[DFT-r2SCAN] Nb2TiAu2 (I4/mmm), same cell size and shape as Nb2VAu2: calculated band-gap energy = 0.00 eV
[r2SCAN+rVV10] Sn3Pb5O12 (P1): ΔH_f = -1.41 eV per atom